Crystal & Symmetry & Case & Theory & Remark & Result \\
\hline
an extra Rh atom in organosilicate glass (SiCOH) with CH2 as a quarter of its bridges & - & charge -1, Fermi level at mid-gap, mean over cells' lowest sites & DD-PBE0 on r2SCAN geometries & not checked against measurements; the glass is a bond-switching model & dissolution energy with respect to a free Rh atom 0.42 eV \\
tantalum nitride & P-62m & V_N–P complex, 5 Ta and 2 N around P, counting N vacancy formation relative to pure N, P supplied by PH3 with loss of H2 & r2SCAN & not checked against measurements & heat of solution without zero-point correction 4.38 eV; solution energy E_sol including zero-point energy 4.24 eV \\
molybdenum disilicide & I4/mmm & K substitutional on Mo, rich limits from the elemental reference phases or the onset of spontaneous vacancy formation, neglecting secondary compound phases & r2SCAN & not checked against measurements; may not be converged with the cell's size & defect formation energy of dissolved K, Mo-rich chemical potentials, bulk K reference 9.06 eV; defect formation energy of dissolved K, Si-rich chemical potentials, bulk K reference 7.65 eV \\
titanium diboride & P6/mmm & F in an interstitial position, ground-state configuration, F adjacent to 1 B and 3 Ti, F2 gas as the F reservoir & PBEsol on rescaled r2SCAN geometries & not checked against measurements & heat of solution without zero-point correction 3.83 eV; solution energy with zero-point vibrational energy (ZPVE) evaluated at the r2SCAN level 3.90 eV \\
V2AlC & P63/mmc & Mo on V's site & optB86b-vdW on r2SCAN geometries & not checked against measurements & dissolution energy of Mo with elemental bulk Mo and V as reference states 0.64 eV \\
extra Ir atom in densified amorphous SiO2 & - & charge state q = +1, electron chemical potential at midgap, average over the cells' most stable sites & DD-PBE0 on r2SCAN geometries & not checked against measurements; the glass is a bond-switching model & dissolution energy with respect to a free Ir atom -1.07 eV \\
niobium disilicide & P6222 & Pd in an interstitial position & PBEsol on r2SCAN geometries & not checked against measurements & E_sol(Pd) vs. bulk Pd 2.66 eV \\
Nb4N3 & I4/mmm & Zn substitutional on N, most favorable crystallographically distinct site, rich conditions limited only by the pure elements or spontaneous vacancies, no other intermetallics or compounds included & PBEsol on r2SCAN geometries & not checked against measurements & defect formation energy of dissolved Zn, Nb-rich chemical potentials, bulk Zn reference 3.82 eV; defect formation energy of dissolved Zn, N-rich chemical potentials, bulk Zn reference 6.53 eV \\
zirconium carbide & Fm-3m & In substitutional on C & RPBE on r2SCAN geometries & not checked against measurements & heat of solution of indium (references: bulk In, diamond-phase carbon) 5.62 eV \\
nickel disilicide & Fm-3m & Al in an interstitial position & PBEsol on r2SCAN geometries & not checked against measurements; it pushes an atom of Si off its site & E_sol(Al) vs. bulk Al 3.17 eV \\
In atom dissolved interstitially in amorphous La2Si2O7 & - & charge state q = +3, electron chemical potential at midgap, average over the cells' most stable sites & r2SCAN & not checked against measurements; a learned potential made the glass & solution energy with bulk indium as the reference state 1.00 eV; dissolution energy with respect to a free In atom -1.39 eV \\
an extra Ta atom in amorphous SiO2 & - & charge +3, Fermi level at mid-gap, mean over cells' lowest sites & DD-PBE0 on r2SCAN geometries & not checked against measurements; a learned potential made the glass & dissolution energy with respect to a free Ta atom -2.21 eV \\
bismuth interstitial in hydrogenated silicon nitride glass (SiN:H), 20 at.% hydrogen & - & charge state q = +2, electron chemical potential at midgap, average over the cells' most stable sites & HSE06 on r2SCAN geometries & not checked against measurements; the glass is a bond-switching model; the guest binds to a flaw of the glass in some cells & dissolution energy with respect to a free Bi atom 1.34 eV \\
an extra Sn atom in amorphous WSi2 & - & relaxed from the largest voids, mean over sites & r2SCAN & not checked against measurements; a learned potential made the glass & solution energy with bulk tin as the reference state 1.24 eV \\
titanium disilicide & Cmcm & Pt substitutional on Ti & PBEsol on r2SCAN geometries & not checked against measurements & dissolution energy of Pt with elemental bulk Pt and Ti as reference states 2.74 eV \\
PtAl2 & Fm-3m & Re on Al's site, rich limits set by the pure elements or spontaneous vacancies, ignoring other compounds & RPBE on r2SCAN geometries & not checked against measurements & defect formation energy of dissolved Re, Pt-rich chemical potentials, bulk Re reference 1.39 eV; defect formation energy of dissolved Re, Al-rich chemical potentials, bulk Re reference 2.71 eV \\
additional Ge atom in organosilicate glass (SiCOH) with a 25% fraction of CH2 bridging groups & - & charge state 0, averaged over the lowest-energy site in each cell & r2SCAN+rVV10 on r2SCAN geometries & not checked against measurements; the glass is a bond-switching model & solution energy with bulk germanium as the reference state 1.97 eV; dissolution energy with respect to a free Ge atom -2.09 eV \\
dinickel silicide & Pnma & Re substitutional on Si, rich limits from the elemental reference phases or the onset of spontaneous vacancy formation, neglecting secondary compound phases & RPBE on r2SCAN geometries & not checked against measurements & defect formation energy of dissolved Re, Ni-rich chemical potentials, bulk Re reference 1.64 eV; defect formation energy of dissolved Re, Si-rich chemical potentials, bulk Re reference 3.18 eV \\
Ti atom dissolved interstitially in amorphous HfSiO4 & - & charge state q = +1, electron chemical potential at midgap, average over the cells' most stable sites & DD-PBE0 on r2SCAN geometries & not checked against measurements; a learned potential made the glass; charge or spin leaves the guest in some cells & dissolution energy with respect to a free Ti atom -4.98 eV \\
an extra La atom in amorphous SiO2 of ordinary density, built by bond switching & - & charge +3, Fermi level at mid-gap, mean over cells' lowest sites & HSE06 on r2SCAN geometries & not checked against measurements; the glass is a bond-switching model & dissolution energy with respect to a free La atom -4.31 eV \\
Au atom dissolved interstitially in amorphous WSi2 & - & seeded in the largest open-volume sites and relaxed, site-averaged & RPBE on r2SCAN geometries & not checked against measurements; a learned potential made the glass & solution energy with bulk gold as the reference state 0.48 eV \\
Al3Ru2 & I4/mmm & Fe substitutional on Ru & optB86b-vdW on r2SCAN geometries & not checked against measurements & dissolution energy of Fe with elemental bulk Fe and Ru as reference states 1.24 eV \\
ditungsten carbide & P-31m & Re substitutional on W, rich limits from the elemental reference phases or the onset of spontaneous vacancy formation, neglecting secondary compound phases & RPBE on r2SCAN geometries & not checked against measurements & defect formation energy of dissolved Re, W-rich chemical potentials, bulk Re reference 0.47 eV; defect formation energy of dissolved Re, C-rich chemical potentials, bulk Re reference 0.42 eV \\
Ta4N5 & I4/m & Fe substitutional on Ta & optB86b-vdW on r2SCAN geometries & not checked against measurements & dissolution energy of Fe with elemental bulk Fe and Ta as reference states 2.89 eV \\
MoP & P-6m2 & interstitial O, most stable site, O next to 3 Mo and 6 P, O taken from O2 gas & r2SCAN+rVV10 on rescaled r2SCAN geometries & not checked against measurements & heat of solution without zero-point correction 0.14 eV; solution energy with zero-point vibrational energy (ZPVE) evaluated at the r2SCAN level 0.18 eV \\
divanadium nitride & P-31m & Bi substitutional on vanadium, rich limits from the elemental reference phases or the onset of spontaneous vacancy formation, neglecting secondary compound phases & PBEsol on r2SCAN geometries & not checked against measurements & defect formation energy of dissolved Bi, V-rich chemical potentials, bulk Bi reference 6.51 eV; defect formation energy of dissolved Bi, N-rich chemical potentials, bulk Bi reference 4.82 eV \\
dititanium nitride & P42/mnm & Hf substitutional on Ti, rich limits from the elemental reference phases or the onset of spontaneous vacancy formation, neglecting secondary compound phases & RPBE on r2SCAN geometries & not checked against measurements & defect formation energy of dissolved Hf, Ti-rich chemical potentials, bulk Hf reference 0.46 eV; defect formation energy of dissolved Hf, N-rich chemical potentials, bulk Hf reference -1.32 eV \\
zirconium nitride & Fm-3m & Os substitutional on Zr, rich limits from the elemental reference phases or the onset of spontaneous vacancy formation, neglecting secondary compound phases & optB86b-vdW on r2SCAN geometries & not checked against measurements & defect formation energy of dissolved Os, Zr-rich chemical potentials, bulk Os reference 5.64 eV; defect formation energy of dissolved Os, N-rich chemical potentials, bulk Os reference 2.82 eV \\
carbon-doped oxide (SiCOH) with one CH3 per Si (amorphous Si22C22O33H66 model) & - & one Cl2 molecule, lowest-energy interstitial site of one cell, centre 2.36 Å from the nearest pristine host atom, shortest contact with the host Cl···H 2.66 Å & r2SCAN on r2SCAN+rVV10 geometries & not checked against measurements; the glass is a bond-switching model; for the intact gas, which may also react with the glass & dissolution energy (referenced to the free gas, negative if favorable) -0.13 eV \\
zirconium diboride & P6/mmm & K substitutional on Zr & optB86b-vdW on r2SCAN geometries & not checked against measurements; may not be converged with the cell's size & dissolution energy of K with elemental bulk K and Zr as reference states 7.01 eV \\
Ir atom dissolved interstitially in amorphous Si4O5N2 & - & charge state q = -1, electron chemical potential at midgap, average over the cells' most stable sites & r2SCAN+rVV10 on r2SCAN geometries & not checked against measurements; a learned potential made the glass & solution energy with bulk iridium as the reference state 2.91 eV; dissolution energy with respect to a free Ir atom -4.66 eV \\
osmium & P63/mmc & Rh at a substitutional site & optB86b-vdW on r2SCAN geometries & not checked against measurements & E_sol(Rh) vs. bulk Rh 0.12 eV \\